crystal; symmetry; case; method; remark; result
c-BN:Ge (F-43m) with Ge_N on 3.12% of N sites, 2.7×10²¹ cm⁻³; -; periodically repeated neutral impurity with 3m point symmetry, at the pure host's r2SCAN lattice constants, SOC not included; LAK on r2SCAN geometries; "not checked against measurements; another form is close in energy, and other methods may prefer it"; "VBM energy of the doped crystal relative to the pristine VBM, after alignment at the host cores -0.408 eV; fraction of spectral weight preserved at the valence band edge 72 %; VBM weight on Ge 3.4 %; spin splitting at the top of the valence band (E_minority − E_majority) 0.065 eV; ΔE_C on doping (host-core aligned) 0.005 eV; spectral weight retained by the conduction band edge 95 %"
sandwich of m-phase HfO2(010) between molybdenum (110) slabs (oxygen content raised by 5.6 atoms per nm²); -; "Mo atom (bonded to 1 H at 1.81 Å and 10 Mo at 2.61 to 3.28 Å; bonded to the added H; in the electrode's outer plane) at interstitial H (1.6 Å into the monoclinic HfO2(010) from the electrode's outer plane) in a stack"; PBEsol ΔSCF on r2SCAN geometries; "atoms' shifts narrowly missed their lab check; one small model of the interface"; "E_B(Mo 3d, with defect) − E_B(Mo 3d, same atom without defect) 0.07 eV; contribution of initial-state effects to the molybdenum 3d XPS shift compared with the same atom without the defect 0.01 eV; final-state contribution to the Mo 3d core-level shift relative to the same atom without the defect 0.06 eV"
initially bare rutile SnO2(110), after replacing 7.0 O per nm² by 2 Br each; -; reaction O(surface) + Br2(g) → 2 Br(surface) + 1/2 O2(g), 1.29 nm² cell; rev-vdW-DF2//r2SCAN+rVV10; "not checked against measurements; a rebuilt layer, which a real surface needn't reach; sensitive to the slab's thickness"; mean reaction energy between zero coverage and this coverage 0.73 eV
β-Si3N4(0001), bare and reconstructed; -; one impact of a neutral 50 eV Ar atom, 75° off-normal incidence, trajectory 1.55 Å from N 0.5 Å beneath the top and 1.64 Å from Si 0.9 Å beneath the top, 0 K substrate, depths referenced to the uppermost host atom, positive downward, negative above it; r2SCAN molecular dynamics; one trajectory, not a mean; "kinetic energy of the projectile at t = 25.9 fs 50.03 eV; kinetic energy of the projectile at t = 30.1 fs 50.03 eV; kinetic energy of the projectile at t = 52 fs 43.51 eV; kinetic energy of the projectile at t = 74 fs 39.31 eV; kinetic energy of the projectile at t = 97.4 fs 40.49 eV; kinetic energy of the projectile at t = 125.3 fs 40.60 eV"
a free-standing (111) film of 6 cation layers cut from polar orthorhombic (Pca21) HfO2; -; polar axis c, with 1 × (OH⁻ added on the positive face and H⁺ added on the negative face), doped with 2 Y for Hf and 1 O vacancy per 45 Å² cell, dopants in the outermost cation layer at the polarization's positive face; PBEsol on r2SCAN+rVV10 geometries; "not checked against measurements; includes a lasting rearrangement of the host"; dissolution energy of bixbyite Y2O3 with displaced host cations forming monoclinic HfO2 -0.841 eV per Y
defect complex of an oxygen vacancy and an added sulfur atom near the a-HfO2/a-In2O3 heterointerface; -; distance from interface 1 into the amorphous HfO2: 2.0 Å; HISS; "one site in one model; includes a wider rearrangement of the stack; the same calculation in HSE06 missed its lab check"; thermodynamic charge-state transition energy (+6/+2) measured from the valence band top of amorphous In2O3 2.47 eV
clean rhodium (111) surface; -; ordered monolayer of the amine C6H7N (R-NH2 → RNH2*, R = phenyl), molecular coverage 3.22 nm⁻², 1 per periodic cell; rev-vdW-DF2; "this kind of calculation missed its lab check; such tilts were far too large"; angle between the chain axis and the surface normal 46 deg
3C-SiC (F-43m) with Zn on 1.56% of the Si sites (7.6×10²⁰ cm⁻³); -; periodic array of neutral dopants, at the undoped r2SCAN lattice; DFT-r2SCAN; not checked against measurements; "mean lattice strain Δa/a on cell relaxation 0.117 %; dopant lattice expansion coefficient β = (Δa/a)/N 1.55 Å3; calculated ΔE_g from dopant-induced strain only 0.002 eV"
SiO2/Si3N4; -; "N atom (bonded to 3 Si at 1.68 to 1.77 Å; bonded to the added Si; 6.5 Å into the amorphous Si3N4 from the other interface) at interstitial Si (charge 0; 6.6 Å into the amorphous Si3N4 from the interface) in a stack"; PBEsol ΔSCF on HSE06 geometries; "atoms' shifts narrowly missed their lab check; one small model of the interface; includes a wider rearrangement of the stack; a bond of the stack has broken"; ΔBE(N 1s), final-state component, w.r.t. avg. BE inside defect-free a-Si3N4 0.05 eV
Ru(0001) surface with a (2×2) overlayer of O in hcp hollows at 0.25 ML coverage; -; "band of the bend of CH bonded to two C and Pt (the 2nd highest in wavenumber of 7 such; one mode per cell) at the reacting site after the step Pt(MeCp)Me3 → Pt(MeCp)Me2* + Me*, cell area 1.0 nm²"; DFT-PBEsol; "not checked against measurements; the product may have lower forms"; integrated IR absorption intensity per cell, polarised along the surface normal 0.1 km/mol
α-cristobalite SiO2(101) with 4.9 single silanols per nm²; -; "band of the bend of OH bonded to Ge (the higher in wavenumber of 2 such; one mode per cell) at the reacting site after the step Ge-O-H* + HfCl4 → Ge-O-HfCl3* + HCl (earlier: GeCl4 binds at O-H and loses Cl as HCl, then H2O replaces the grafted group's Cl with OH, releasing HCl (three times)), 1.6 nm² cell"; DFT-PBEsol; "not checked against measurements; the product may have lower forms; rough, from few k-points"; IR intensity per cell summed over both in-plane directions 78 km/mol
NbC (niobium carbide); Fm-3m, #225; B_{i} migration; r2SCAN + harmonic transition-state theory; "not checked against measurements; most of the impurity would be trapped at vacancies, so a measured diffusivity would be lower"; "log10 diffusivity (m²/s, T = 100 °C) -23.6; log10 diffusivity (m²/s, T = 400 °C) -16.1; log10 diffusivity (m²/s, T = 800 °C) -12.7; activation energy for diffusion from the Arrhenius slope at 400 °C 1.24 eV; log₁₀ of the diffusivity prefactor in m²/s at 400 °C -6.9"
reaction Ti(CH3)2Cp2(g) + Si2H6(g) → TiSi2(s) + 2 CpH(g) + 1/2 C2H4(g) + 2 H2(g) + CH4(g); -; -; RPBE//rev-vdW-DF2; this method missed its lab check, putting depositions too far uphill; "reaction energy (electronic) -0.80 eV; ΔG_rxn (200 °C, each gas at 1 bar) -2.93 eV; ΔG_rxn (300 °C, each gas at 1 bar) -3.36 eV; ΔG_rxn (400 °C, each gas at 1 bar) -3.79 eV"
added Co atom in a-Na2Si2O5; -; total charge +2, E_F halfway between the band edges, sample mean over cells with the metal at each cell's lowest-energy site; r2SCAN+rVV10 on r2SCAN geometries; "not checked against measurements; a learned potential made the glass"; "insertion energy relative to bulk Co 1.12 eV; solution energy relative to a free cobalt atom -3.77 eV"
romarchite (tin monoxide); -; C_{i} defect; DFT-HSE06; "a lower state may be missing; this method missed its lab check"; "most positive stable charge 2 e; lowest stable charge state q -2 e"
amorphous indium zinc oxide with an atomic In:Zn ratio of 1:2; -; "Zn atom (bonded to 4 O; 2.53 Å from the defect) at an O vacancy (charge +2; the missing O was bonded to 5 Zn; nearest metals Zn at 2.0 Å, Zn at 2.1 Å, Zn at 2.1 Å, Zn at 2.5 Å and Zn at 2.5 Å)"; DFT-r2SCAN; "not checked against measurements; a learned potential made the glass; includes a lasting rearrangement of the glass; without the cell's charged background, about 0.2 eV higher per unit of positive charge; with the core hole its sign may differ"; "Zn 1s binding energy shift in the initial-state approximation, relative to the Zn mean in the pristine film 0.52 eV; Zn 1s BE shift (initial state only, same atom, defective minus pristine) 0.23 eV"